Calculated properties

According to RPBE, ReO3Br in No. 8 (compare: mixture) has a RPBE band gap of 3.89 eV.
According to RPBE, MoB3P5 in No. 156 (compare: mixture) has a RPBE band gap of 0.60 eV.
According to RPBE, CaBeSi in No. 194 (compare: mixture) has a RPBE band gap of 0.00 eV.
At the RPBE level, Be6B2O9 in No. 4 (compare: mixture) shows a RPBE band gap of 6.82 eV.